crystal, space group, theory, formation energy [eV/atom]
tetragonal YSi₂VO₈, "I4̄m2, tetragonal", GGA-PBE, -2.5